Calculated properties

ordered Hf0.5Ti0.5SiO4 (Immm, orthorhombic) by MS2 → calculated energy gap 1.70 eV
ordered Hg0.5Zn0.5S (P3m1, trigonal), indium substituting for mercury (site 2 of 3), 1 in 9 by DFT-LDA (remark: doubtful) → total magnetic moment per cell 0.001 μ_B, largest atomic spin magnetic moment 0.000 μ_B
GaNbO4 (Cmmm), (010) surface, 10.0 Å film by HSE06@PBE → ionization potential 8.43 eV
ordered MoS1.25Te0.75 (P3m1, trigonal), neutral sulfur vacancy (site 4 of 5), 36-atom cell, from the pure elements by PET-OMat-S+D3(BJ) (machine-learned potential) → defect formation enthalpy ΔHf 3.51 eV
ordered Hf0.5Zr0.5N (P4/mmm, tetragonal), titanium substituting for zirconium, 1 in 8 by DFT (PBE) → D(E) averaged from about 0.4 eV below to about 0.4 eV above EF 0.323 states/eV per atom
Pt2Si3 (0001) surface (P63/mmc, hexagonal), 18.2 Å film by DFT (PBEsol) (remark: doubtful: it includes the strain energy of another functional's geometry) → surface energy per unit area 1.31 J m⁻²
MgLa2O4 (I4/mmm, tetragonal) by SevenNet-l3i5 (machine-learned potential) → mean atomic volume 13.8 Å3/atom
PTaC2 (R3m, rhombohedral) by r2SCAN+SOC → D(E) averaged from about 0.2 eV below to about 0.2 eV above EF 0.617 states/eV per atom, average vF 2.708 10⁵ m/s
antiperovskite Na3OBr by DFT (PBE) → calculated largest Eg near the Fermi energy 1.860 eV, calculated energy gap between occupied and unoccupied states 1.860 eV
Ge2Bi2SeTe4 (Cm, monoclinic) by DFT (PBEsol) → average distance from Bi to its 6 nearest neighbors 3.064 Å
Zn3PbSn2As5P (I212121) by DFT (PBE) → average distance from As to its 4 nearest neighbors 2.594 Å
Zr4CN3 (Pm-3m, cubic) by AM05 → D(E) averaged from about 0.4 eV below to about 0.4 eV above EF 0.282 states/eV per atom, ΔH_mix relative to ZrN (Fm-3m) and ZrC (Fm-3m) -34.13 meV atom⁻¹
ordered Na0.5Li0.5InTe2 (I422, tetragonal) by DFT (PBEsol) → me* 0.20 m_0
CoNi2Si6 (C2/m, monoclinic), neutral antisite silicon on the cobalt sublattice, 36-atom cell, from the pure elements by WC (remark: doubtful: it includes the strain energy of another functional's geometry) → defect formation enthalpy ΔHf 4.08 eV
KSbO3 (R-3), (11-20) surface, 8.2 Å film by DFT (PBEsol) → calculated energy gap 2.09 eV
LaBi2GaBr3 (P4/mmm) by r2SCAN meta-GGA → D(E) averaged from about 0.4 eV below to about 0.4 eV above EF 0.409 states/eV per atom
WC-type MoN (11-20) surface (P-6m2, hexagonal), 7.2 Å film by r2SCAN meta-GGA → D(E) averaged from about 0.2 eV below to about 0.2 eV above EF 0.607 states/eV per atom
Pt2AgCu3 (0 1 0) surface (Amm2, orthorhombic), 7.4 Å film by PET-OMAD-S (machine-learned potential) → surface energy per unit area 1.75 J m⁻²
Ti3SnS8, Nb substituting for Ti in a sheet, 1 in 9 by r2SCAN+rVV10 (remark: doubtful: it includes the strain energy of another functional's geometry) → substitution energy E_sub 0.93 eV
Ni2GeO4 (Fd-3m, cubic) by DFT (PBE) → mean atomic volume 10.3 Å3/atom
ordered InI0.625Cl0.375, sheet by vdW-DF-cx (remark: doubtful) → ionization potential 4.74 eV
ZrSnS3Se (P3m1, trigonal), antimony substituting for tin, 1 in 4 by HSE06 hybrid DFT (remark: doubtful) → total magnetic moment per cell 0.500 μ_B, largest atomic spin magnetic moment 0.081 μ_B
ordered Hf0.5Zr0.5O2 (C2/m, monoclinic) by DFT (PBE) → Hill-averaged shear modulus GH 43.71 GPa, polycrystalline Young's modulus (Hill) 121.1 GPa, Poisson's ratio from the Hill-averaged bulk and shear moduli 0.385, speed of sound (longitudinal, polycrystalline) 6.053 km/s, polycrystalline shear wave velocity 2.615 km/s, elastic-constant Debye temperature TD 361.1 K
TiTaCN (R3m, rhombohedral) by DFT (PBEsol) → D(E) averaged from about 0.4 eV below to about 0.4 eV above EF 0.330 states/eV per atom